| Compound | Space group | Case | Theory | Remark | Result |
|---|---|---|---|---|---|
| M-type GdTaO4 | #15 | substitutional gold on the tantalum site, 1 in 4 | HSE06 | - | calculated gap between the highest occupied and lowest unoccupied levels 2.897 eV; total magnetic moment per cell 28 Bohr magnetons; maximum spin magnetic moment on a single atom 6.929 Bohr magnetons |
| cubic Y3AlC | #221 | - | r²SCAN+D3(BJ) | - | calculated gap between the highest occupied and lowest unoccupied levels 0.000 eV |
| orthorhombic Ba3Ge4 | #65 | neutral germanium self-interstitial, 28-atom cell | AM05 | - | calculated gap between the highest occupied and lowest unoccupied levels 0.000 eV |
| LaH6P3O12 | P3 | Si substituting for P, 1 in 9 | DSH | - | calculated gap between the highest occupied and lowest unoccupied levels 4.742 eV; total magnetic moment per cell 1 Bohr magnetons; maximum spin magnetic moment on a single atom 0.578 Bohr magnetons |
| monoclinic La2NiZnO6 | #12 | neutral hydrogen interstitial, 40-atom cell | DD-r²SCANH | - | calculated gap between the highest occupied and lowest unoccupied levels 1.217 eV; total magnetic moment per cell 1 Bohr magnetons; maximum spin magnetic moment on a single atom 0.945 Bohr magnetons |
| trigonal Rb2RhF6 | #164 | substitutional potassium on the rubidium site, 1 in 6 | HSE06 | - | calculated gap between the highest occupied and lowest unoccupied levels 2.254 eV; total magnetic moment per cell 3 Bohr magnetons; maximum spin magnetic moment on a single atom 0.690 Bohr magnetons |
| monoclinic Sn3GeSi6 | #8 | neutral tin vacancy defect (site 1 of 3), 30-atom cell | HSE06 | doubtful: the moment doesn't fit the electron count, so bands are partly filled on this k-mesh | calculated gap between the highest occupied and lowest unoccupied levels 0.000 eV; total magnetic moment per cell 1.5 Bohr magnetons; maximum spin magnetic moment on a single atom 0.217 Bohr magnetons |
| orthorhombic PbSn2Te3 | #71 | neutral tellurium vacancy defect (site 1 of 2), 30-atom cell | HSE06 | - | calculated gap between the highest occupied and lowest unoccupied levels 0.000 eV |
| tetragonal InGa2Al5N8 | #115 | neutral gallium vacancy defect, 32-atom cell | DSH | - | calculated gap between the highest occupied and lowest unoccupied levels 1.906 eV; total magnetic moment per cell 3 Bohr magnetons; maximum spin magnetic moment on a single atom 0.652 Bohr magnetons |
| orthorhombic Ga7AsSb6 | #44 | substitutional cadmium on the gallium site (site 3 of 4), 1 in 14 | HSE06 | - | calculated gap between the highest occupied and lowest unoccupied levels 0.000 eV |
| orthorhombic Ge2Si7C | #44 | substitutional boron on the carbon site, 1 in 5 | GGA-PBEsol | - | calculated gap between the highest occupied and lowest unoccupied levels 0.000 eV |
| rhombohedral BiFeAl2O6 | #146 | neutral oxygen vacancy defect (4-fold site), 40-atom cell | HSE06 | not the ground state | calculated gap between the highest occupied and lowest unoccupied levels 0.380 eV; total magnetic moment per cell 18 Bohr magnetons; maximum spin magnetic moment on a single atom 4.158 Bohr magnetons |
| orthorhombic YWB4 | #55 | - | AM05 | - | calculated gap between the highest occupied and lowest unoccupied levels 0.181 eV |
| trigonal Cd7ZnTe8 | #156 | substitutional arsenic on the tellurium site (site 3 of 8), 1 in 24 | HSE06 | - | calculated gap between the highest occupied and lowest unoccupied levels 0.000 eV |
| trigonal Sn4Ge5Si7 | #156 | neutral silicon vacancy defect (site 2 of 7), 48-atom cell | r²SCAN+rVV10 | doubtful: the moment doesn't fit the electron count, so bands are partly filled on this k-mesh | calculated gap between the highest occupied and lowest unoccupied levels 0.000 eV |
| antifluorite Mg2Si | - | substitutional iridium on the magnesium site, 1 in 32 | r²SCAN+SOC | doubtful: the moment doesn't fit the electron count, so bands are partly filled on this k-mesh | calculated gap between the highest occupied and lowest unoccupied levels 0.000 eV |
| double perovskite Ca2FeOsO6 | #14 | - | TM | doubtful | calculated gap between the highest occupied and lowest unoccupied levels 0.000 eV |
| trigonal Ga2B4As3Sb3 | #156 | neutral arsenic-on-boron antisite (site 2 of 4), 36-atom cell | r²SCAN | - | calculated gap between the highest occupied and lowest unoccupied levels 0.000 eV |
| monoclinic In5Ga2P2As5 | #8 | substitutional sulfur on the phosphorus site (next to 1 Ga and 3 In), 1 in 6 | HSE06 | - | calculated gap between the highest occupied and lowest unoccupied levels 0.000 eV |
| gray Se | - | antimony on a lattice site, 1 in 27 | rev-vdW-DF2 | - | calculated gap between the highest occupied and lowest unoccupied levels 0.000 eV |
| tetragonal InGa4Sb5 | #82 | substitutional silicon on the gallium site, 1 in 12 | LDA | - | calculated gap between the highest occupied and lowest unoccupied levels 0.000 eV |
| TiSn2Pt2Se10 | P3m1 | - | HSE06 | - | calculated gap between the highest occupied and lowest unoccupied levels 0.040 eV |
| MgVO3 | Cmcm | - | HSE06 | - | calculated gap between the highest occupied and lowest unoccupied levels 4.037 eV; maximum spin magnetic moment on a single atom 0.784 Bohr magnetons |
| 2H-WS2 | P63/mmc | Ag substituting for W, 1 in 8 | r²SCAN+D3(BJ) | - | calculated gap between the highest occupied and lowest unoccupied levels 0.000 eV |
| triclinic CoBiAsO5 | #2 | neutral lithium interstitial, 32-atom cell | B1WC | - | calculated gap between the highest occupied and lowest unoccupied levels 1.070 eV; total magnetic moment per cell 11 Bohr magnetons; maximum spin magnetic moment on a single atom 2.689 Bohr magnetons |
| rhombohedral Ga6AsSb5 | #146 | substitutional aluminum on the gallium site (site 4 of 4), 1 in 12 | r²SCAN | - | calculated gap between the highest occupied and lowest unoccupied levels 0.181 eV |
| tetragonal ZrRu2Sn | #123 | neutral ruthenium vacancy defect, 32-atom cell | WC | - | calculated gap between the highest occupied and lowest unoccupied levels 0.000 eV |
| rhombohedral Cd4Hg3S6Se | #160 | - | GGA-PBEsol | - | calculated gap between the highest occupied and lowest unoccupied levels 0.000 eV |
| rhombohedral GeSb2S4 | #160 | substitutional chlorine on the sulfur site (site 1 of 4), under -0.8% of biaxial strain in the (0001) plane, 25% Cl | rev-vdW-DF2 | - | calculated gap between the highest occupied and lowest unoccupied levels 0.000 eV |
| Hg5Zn2Se2Te5 | Cm | Cd substituting for Hg (site 5 of 5), 1 in 15 | r²SCAN | - | calculated gap between the highest occupied and lowest unoccupied levels 0.000 eV |
| TlSe-type InGaTe2 | I4/mcm | S substituting for Te, 25% S | GGA-PBEsol | - | calculated gap between the highest occupied and lowest unoccupied levels 0.000 eV |
| monoclinic CdHg2Zn2Se5 | #8 | substitutional gallium on the zinc site (site 1 of 2), 1 in 6 | r²SCAN | - | calculated gap between the highest occupied and lowest unoccupied levels 0.000 eV |